First-principles data

cubic Sc2O3 [Ia-3], no spin by r²SCAN → theoretical density 3.85 g/cm^3, E_coh per atom 7.17 eV per atom; vs experimental value: Sc2O3 (Ia-3): cohesive energy 7.07 eV per atom (heats of formation); Sc2O3 (cubic, Ia-3): density 3.86 g/cm³ (293 K)
calcium pyrotantalate [Cmcm, orthorhombic] by TASK → theoretical TASK band gap indirectness (E_dir − Eg) 0.00 eV
MnCo3Ge2 [P-3m1], (11-20) surface by r²SCAN → work function Φ 4.58 eV
Ga2CuAgSe4 [I-4, tetragonal] by HSE → volume 23.6 Å3/atom